According to r2SCAN on HSE06 geometries, a defect pair of an oxygen monovacancy and a hydrogen interstitial in HfSiO4 in I41/amd (charge 0, spin 1/2, about Cs symmetry, nucleus: Si with 4 O at 1.62 Å, 7.27 Å from the atom with the most spin) (remark: this charge is never the stable one) has an integrated spin magnetization in the atom's Voronoi volume of 0.004 electrons.
According to r2SCAN+rVV10, one He atom on free-standing monolayer 1H-WSe2 with two Se vacancies, one in each face and as close as they can be (at the maximum of the minimum-energy path through the sheet) (remark: bonds of the sheet break open; within the noise) has an imaginary wavenumber of the unstable mode along the path with the membrane kept stationary of 49 cm⁻¹.
At the r²SCAN level, orthorhombic RhSi (r2SCAN cell and atomic positions, with c > a > b) shows a Fermi velocity averaged over the Fermi surface of 3.72 ×10⁵ m/s.
At the optB88-vdW//r2SCAN+rVV10 level, the reaction SiMe(NMe2)3 → C7H20N3Si* + H* (by C-H scission; SiMe(NMe2)3 = tris(dimethylamino)(methyl)silane) on bare Mo(110) (1.12 nm² cell) (remark: r2SCAN+rVV10 missed its lab check on barriers) shows an activation energy Ea referenced to the adsorbed state of 0.43 eV and an energy of the transition state with respect to the separated reactants of -1.03 eV.
According to DD-r2SCAN, a defect pair of a substitutional germanium dopant and the vacancy in diamond cubic Si in Fd-3m (overall spin moment 1 μB when the defect charge is +1, 0 μB when it is 0) (remark: the spin is unsure; a lower electronic state was found; such values missed their lab check) has an effective phonon energy ħΩ in charge state +1, along the +1/0 configuration coordinate of 14 meV, a structural relaxation energy of the q = 0 state from the atomic positions of the q = +1 state of 0.47 eV, a Huang–Rhys factor in charge state 0, starting from the geometry of charge state +1 of 36 and an effective phonon energy ħΩ in charge state 0, along the +1/0 configuration coordinate of 13 meV.
At the r2SCAN + Boltzmann transport with a constant mean free path level, oP10-CrB4 (structure optimized with r2SCAN, axes chosen so that b > a > c) (remark: not checked against measurements) shows a transverse orbital magnetoresistance Δρ/ρ at Bλ = 100 T nm (averaged over three axes) of 1.8 %, a transverse orbital magnetoresistance Δρ/ρ at Bλ = 1000 T nm (averaged over three axes) of 67 %, a longitudinal orbital MR ratio [ρ(B) − ρ(0)]/ρ(0) at Bℓ = 100 T nm, three-axis mean of 0.88 % and a longitudinal orbital MR ratio [ρ(B) − ρ(0)]/ρ(0) at Bℓ = 1000 T nm, three-axis mean of 17 %.
According to PBEsol, the band of the antisymmetric deformation of CH3 bonded to Si (6 modes per cell) at the reacting site after the step O-H* + SiMe3(OEt) → O-SiMe3* + EtOH on amorphous SiO2 with a surface OH density of 4.1 nm⁻² (simulation cell of 1.5 nm²) (remark: not checked against measurements; one small patch, and a learned potential made the glass; the product may have lower forms; rough, from few k-points) has an in-plane IR intensity per cell (x + y) of 17 km/mol.
At the RPBE//rev-vdW-DF2 level, the elementary step CH2OH* + * → HCHO* + H* on TaSi2(10-12) with Si termination (remark: not checked against measurements; the surface itself rearranges) shows a ΔE of reaction with adsorbates at infinite separation of -0.43 eV.